First-principles data

Within DFT (PBEsol), the (11-20) surface plane of Th<sub>2</sub>N<sub>2</sub>S (P-3m1) (8.0 Å thick) is found to have a surface energy of 1.3 J/m².
Within r2SCAN meta-GGA, the (110) surface of MgInBi (F-43m) (12.4 Å film) is found to have a surface energy of 0.5 J/m².